DFT results

Task: estimate the r2SCAN meta-GGA result for SrRu2Ge2B (space group P4/mmm).
Answer: λ at the reflectance dip 530 nm and minimum reflectance of the dip 37 %

Task: estimate the r2SCAN meta-GGA result for Y4PNSe2 (space group P2/m, monoclinic).
Answer: λ at the reflectance dip 570 nm and minimum reflectance of the dip 16 %

Task: estimate the r2SCAN meta-GGA result for La4Zn (space group I4/mmm, tetragonal).
Answer: λ at the reflectance dip 620 nm and minimum reflectance of the dip 61 %

Q: What does r2SCAN meta-GGA give for Ba2Pt4InGe3 (space group P-4m2, tetragonal)?
A: The λ at the reflectance dip is 670 nm and the minimum reflectance of the dip is 56 %.

Q: What does r2SCAN meta-GGA give for Ti4C2ON (space group R-3m, rhombohedral)?
A: The λ at the reflectance dip is 550 nm and the minimum reflectance of the dip is 24 %.

Task: estimate the r2SCAN meta-GGA result for YPtAu (space group Cmcm, orthorhombic).
Answer: λ at the reflectance dip 630 nm and minimum reflectance of the dip 43 %

Q: What does r2SCAN meta-GGA give for Y4AgInO (space group Cmcm, orthorhombic)?
A: The λ at the reflectance dip is 390 nm and the minimum reflectance of the dip is 36 %.

Q: What does r2SCAN meta-GGA give for ScMg2Pt (space group F-43m, cubic)?
A: The λ at the reflectance dip is 630 nm and the minimum reflectance of the dip is 37 %.

Q: What does r2SCAN meta-GGA give for TiPd6Al (space group P4/mmm, tetragonal)?
A: The λ at the reflectance dip is 400 nm and the minimum reflectance of the dip is 60 %.

Q: What does r2SCAN meta-GGA give for Ca5Pd6Ag (space group Immm, orthorhombic)?
A: The λ at the reflectance dip is 460 nm and the minimum reflectance of the dip is 38 %.

Q: What does r2SCAN meta-GGA give for Ti2CN (space group P4/mmm, tetragonal)?
A: The λ at the reflectance dip is 580 nm and the minimum reflectance of the dip is 31 %.

Task: estimate the r2SCAN meta-GGA result for Ca3Pt2Si4 (space group C2/m, monoclinic).
Answer: λ at the reflectance dip 490 nm and minimum reflectance of the dip 39 %

Q: What does r2SCAN meta-GGA give for Ag4Au3Ga (space group Immm, orthorhombic)?
A: The λ at the reflectance dip is 400 nm and the minimum reflectance of the dip is 36 %.

Task: estimate the r2SCAN meta-GGA result for Sc3AgN (space group P4/mbm, tetragonal).
Answer: λ at the reflectance dip 420 nm and minimum reflectance of the dip 30 %

Task: estimate the r2SCAN meta-GGA result for SrCoSi2 (space group Cmcm, orthorhombic).
Answer: λ at the reflectance dip 490 nm and minimum reflectance of the dip 33 %

Q: What does r2SCAN meta-GGA give for SrAuGe (space group Pmmm)?
A: The λ at the reflectance dip is 420 nm and the minimum reflectance of the dip is 32 %.